{"formula": "the reaction CH3CH2OH* → CH3CH2O* + H* on Mo(110) precovered with 5.3 Br per nm²", "case": "1.12 nm² cell", "xc": "harmonic transition-state theory on rev-vdW-DF2", "remark": "this method missed its lab check on clean surfaces' barriers; the layer rearranges into a higher form than its reference, and a lower one may exist", "log10 kf(200 °C) in s⁻¹": 8.9, "log10 kf(300 °C) in s⁻¹": 9.5, "log10 kf(400 °C) in s⁻¹": 10.0, "log10 of the site-normalized backward rate constant in s⁻¹ at unit coverages, 300 °C": -0.7}
{"formula": "the reaction CHC* → CH* + C* on Ru(0001) precovered with 3.9 CO per nm²", "case": "1.02 nm² cell", "xc": "harmonic transition-state theory on RPBE//rev-vdW-DF2", "log10 kf(200 °C) in s⁻¹": 2.6, "log10 kf(300 °C) in s⁻¹": 4.4, "log10 kf(400 °C) in s⁻¹": 5.7, "log10 of the site-normalized backward rate constant in s⁻¹ at unit coverages, 300 °C": 3.1}